Computed values

Task: estimate the r2SCAN+rVV10//rev-vdW-DF2 result for the step HCOOH* → CHOH* + O* on p-cymene-precovered Ru(10-15) (0.6 p-cymene/nm²) (1.69 nm² cell, cymene: p-cymene) (remark: the same calculation in rev-vdW-DF2 missed its lab check on clean surfaces' barriers; an adsorbed state may be short-lived; the barrier may be far too high, as the path may not begin at the reactant's lowest pose; the search may have missed a lower arrangement of the layer).
Answer: activation barrier from the adsorbed reactant 1.01 eV

Q: What does rev-vdW-DF2 give for the reaction RhCp(CO)2* → RhCp(CO)* + CO* on Rh(100) (remark: this method missed its lab check; an adsorbate's ring lies on the surface, and has nearly left its metal)?
A: The activation barrier from the adsorbed reactant is 0.14 eV.

Task: estimate the rev-vdW-DF2 result for the surface reaction CH2CN_ads → CHCN_ads + H_ads on CoSi2(110), Co/Si termination (remark: this method missed its lab check).
Answer: activation barrier from the adsorbed reactant 0.67 eV

Q: What does r2SCAN+rVV10//rev-vdW-DF2 give for the reaction Al(CH3)3* → Al(CH3)2* + CH3* on Al-terminated γ-TiAl(110) precovered with 8.8 Cl per nm² (1.37 nm² surface supercell) (remark: the same calculation in rev-vdW-DF2 missed its lab check on clean surfaces' barriers; the surface itself rearranges; the layer rearranges into a lower form than its reference; an adsorbed state may be short-lived; the layer has a lower arrangement that the search missed; counts from the reactant's rearranged layer; the search may have missed a lower arrangement of the layer; may include a further rebuilding of the surface; the layer is metastable; the slab's lower magnetic state isn't used)?
A: The activation barrier from the adsorbed reactant is 0.59 eV.

Q: What does rev-vdW-DF2 give for the reaction SiH3Cl* → SiH2Cl* + H* on Si-terminated tetragonal MoSi2(112) precovered with 4.0 N(CH3)2 per nm² (1.24 nm² cell) (remark: this method missed its lab check on clean surfaces' barriers)?
A: The activation barrier from the adsorbed reactant is 0.73 eV, the reverse activation barrier from the separately adsorbed products is 1.23 eV and the energy of the transition state relative to the gas-phase reactant is 0.42 eV.

Q: What does rev-vdW-DF2 give for PF3* dissociation to PF2* + F* at the (111) surface of platinum (remark: this method missed its lab check)?
A: The activation barrier from the adsorbed reactant is 1.34 eV and the energy of the transition state relative to the gas-phase reactant is -0.40 eV.

Q: What does optB88-vdW//rev-vdW-DF2 give for the reaction Ni(EtCp)2* → Ni(EtCp)* + (EtCp)* on Ni/Si-terminated NiSi(111) precovered with 3.9 CH3 per nm² (1.54 nm² cell) (remark: the same calculation in rev-vdW-DF2 missed its lab check on clean surfaces' barriers; a lower path may have been missed; DFT didn't follow the whole path)?
A: The activation barrier from the adsorbed reactant is 1.20 eV.

Q: What does RPBE//rev-vdW-DF2 give for the elementary step SiH2I2* → SiH2I* + I* on the Co/Si-terminated CoSi(100) surface precovered by 0.6 iPr-dad nm⁻² (1.56 nm² cell, iPr-dad: 1,4-diisopropyl-1,4-diazabutadiene) (remark: an adsorbed state may be short-lived; it may split as it lands)?
A: The activation barrier from the adsorbed reactant is 0.22 eV.